Calculated properties

According to DFT-r2SCAN, SrMg4 (space group I4/m) has an average atomic basin volume of strontium from Bader analysis of 23.0 Å^3 and an average atomic basin volume of magnesium from Bader analysis of 29.3 Å^3. According to r2SCAN+U, TlCaCrF6 (space group Imma) has an average atomic basin volume of thallium from Bader analysis of 31.0 Å^3, an average atomic basin volume of calcium from Bader analysis of 11.9 Å^3, an average atomic basin volume of chromium from Bader analysis of 7.5 Å^3 and an average atomic basin volume of fluorine from Bader analysis of 14.8 Å^3. At the r2SCAN+rVV10 level, Rb3PrEr2S6 (space group C2/m) shows an average atomic basin volume of rubidium from Bader analysis of 27.3 Å^3, an average atomic basin volume of praseodymium from Bader analysis of 19.8 Å^3, an average atomic basin volume of erbium from Bader analysis of 15.1 Å^3 and an average atomic basin volume of sulfur from Bader analysis of 32.8 Å^3. According to DFT-r2SCAN, Sc11Cu4Al9 (space group Cmmm) has an average atomic basin volume of scandium from Bader analysis of 12.2 Å^3, an average atomic basin volume of copper from Bader analysis of 21.7 Å^3 and an average atomic basin volume of aluminum from Bader analysis of 24.3 Å^3. At the r2SCAN+rVV10 level, Li2Ba3I8 (space group C2/m) shows an average atomic basin volume of lithium from Bader analysis of 4.4 Å^3, an average atomic basin volume of barium from Bader analysis of 29.8 Å^3 and an average atomic basin volume of iodine from Bader analysis of 59.3 Å^3. At the DFT-r2SCAN level, SrLaAu2 (space group P4/mmm) shows an average atomic basin volume of strontium from Bader analysis of 18.7 Å^3, an average atomic basin volume of lanthanum from Bader analysis of 23.3 Å^3 and an average atomic basin volume of gold from Bader analysis of 32.9 Å^3. At the r2SCAN+rVV10 level, Fr3O4At (space group Imm2) shows an average atomic basin volume of francium from Bader analysis of 39.3 Å^3, an average atomic basin volume of oxygen from Bader analysis of 18.1 Å^3 and an average atomic basin volume of astatine from Bader analysis of 23.0 Å^3. According to DFT-r2SCAN, Y6BSe3S2 (space group C2/m) has an average atomic basin volume of yttrium from Bader analysis of 15.7 Å^3, an average atomic basin volume of boron from Bader analysis of 25.7 Å^3, an average atomic basin volume of selenium from Bader analysis of 31.5 Å^3 and an average atomic basin volume of sulfur from Bader analysis of 27.4 Å^3. At the DFT-r2SCAN level, Ca4PS2Cl (space group I4/mmm) shows an average atomic basin volume of calcium from Bader analysis of 13.7 Å^3, an average atomic basin volume of phosphorus from Bader analysis of 37.7 Å^3, an average atomic basin volume of sulfur from Bader analysis of 34.3 Å^3 and an average atomic basin volume of chlorine from Bader analysis of 29.8 Å^3. According to r2SCAN+rVV10, ordered ZrSe0.5S1.5 (space group C2/m) has an average atomic basin volume of zirconium from Bader analysis of 12.5 Å^3, an average atomic basin volume of selenium from Bader analysis of 31.8 Å^3 and an average atomic basin volume of sulfur from Bader analysis of 29.5 Å^3. At the r2SCAN+U level, YMnW2O8 (space group P1) shows an average atomic basin volume of yttrium from Bader analysis of 12.2 Å^3, an average atomic basin volume of manganese from Bader analysis of 11.3 Å^3, an average atomic basin volume of tungsten from Bader analysis of 9.5 Å^3 and an average atomic basin volume of oxygen from Bader analysis of 13.5 Å^3. At the DFT-r2SCAN level, ordered Sn0.5Ge0.5PO4 (space group C2/m) shows an average atomic basin volume of tin from Bader analysis of 20.2 Å^3, an average atomic basin volume of germanium from Bader analysis of 5.7 Å^3, an average atomic basin volume of phosphorus from Bader analysis of 2.8 Å^3 and an average atomic basin volume of oxygen from Bader analysis of 14.3 Å^3. At the r2SCAN+rVV10 level, FrRb3At4 (space group Cmmm) shows an average atomic basin volume of francium from Bader analysis of 47.1 Å^3, an average atomic basin volume of rubidium from Bader analysis of 32.0 Å^3 and an average atomic basin volume of astatine from Bader analysis of 71.2 Å^3. According to DFT-r2SCAN, ZrCo2Zn20 (space group Fd-3m) has an average atomic basin volume of zirconium from Bader analysis of 15.3 Å^3, an average atomic basin volume of cobalt from Bader analysis of 12.5 Å^3 and an average atomic basin volume of zinc from Bader analysis of 14.0 Å^3. At the DFT-r2SCAN level, MgBeS2 (space group I-42d) shows an average atomic basin volume of magnesium from Bader analysis of 6.3 Å^3, an average atomic basin volume of beryllium from Bader analysis of 2.1 Å^3 and an average atomic basin volume of sulfur from Bader analysis of 32.1 Å^3. At the DFT-r2SCAN level, BaCaPdSi3 (space group Fmmm) shows an average atomic basin volume of barium from Bader analysis of 25.6 Å^3, an average atomic basin volume of calcium from Bader analysis of 15.4 Å^3, an average atomic basin volume of palladium from Bader analysis of 27.5 Å^3 and an average atomic basin volume of silicon from Bader analysis of 24.3 Å^3. At the r2SCAN+rVV10 level, AgBSe2 (space group C2/m) shows an average atomic basin volume of silver from Bader analysis of 23.1 Å^3, an average atomic basin volume of boron from Bader analysis of 7.9 Å^3 and an average atomic basin volume of selenium from Bader analysis of 30.9 Å^3. At the DFT-r2SCAN level, Ba8Au4Zn (space group C2/m) shows an average atomic basin volume of barium from Bader analysis of 39.8 Å^3, an average atomic basin volume of gold from Bader analysis of 43.3 Å^3 and an average atomic basin volume of zinc from Bader analysis of 58.1 Å^3. According to r2SCAN+rVV10, CsNdZnTe3 (space group Cmcm) has an average atomic basin volume of cesium from Bader analysis of 39.4 Å^3, an average atomic basin volume of neodymium from Bader analysis of 20.9 Å^3, an average atomic basin volume of zinc from Bader analysis of 16.9 Å^3 and an average atomic basin volume of tellurium from Bader analysis of 48.4 Å^3. At the r2SCAN+rVV10 level, KTl2OsCl8 (space group P2/m) shows an average atomic basin volume of potassium from Bader analysis of 22.3 Å^3, an average atomic basin volume of thallium from Bader analysis of 30.2 Å^3, an average atomic basin volume of osmium from Bader analysis of 13.2 Å^3 and an average atomic basin volume of chlorine from Bader analysis of 30.3 Å^3. At the DFT-r2SCAN level, Co2Ni4Pt3 (space group C2/m) shows an average atomic basin volume of cobalt from Bader analysis of 10.0 Å^3, an average atomic basin volume of nickel from Bader analysis of 10.3 Å^3 and an average atomic basin volume of platinum from Bader analysis of 16.6 Å^3. According to DFT-r2SCAN, TlCr2PaO8 (space group C2/m) has an average atomic basin volume of thallium from Bader analysis of 29.9 Å^3, an average atomic basin volume of chromium from Bader analysis of 8.1 Å^3, an average atomic basin volume of protactinium from Bader analysis of 16.1 Å^3 and an average atomic basin volume of oxygen from Bader analysis of 18.1 Å^3. According to DFT-r2SCAN, La11Co4In9 (space group P2/m) has an average atomic basin volume of lanthanum from Bader analysis of 25.1 Å^3, an average atomic basin volume of cobalt from Bader analysis of 21.8 Å^3 and an average atomic basin volume of indium from Bader analysis of 33.0 Å^3. At the r2SCAN+rVV10 level, RhBi3Te (space group P21/m) shows an average atomic basin volume of rhodium from Bader analysis of 18.9 Å^3, an average atomic basin volume of bismuth from Bader analysis of 28.9 Å^3 and an average atomic basin volume of tellurium from Bader analysis of 39.6 Å^3.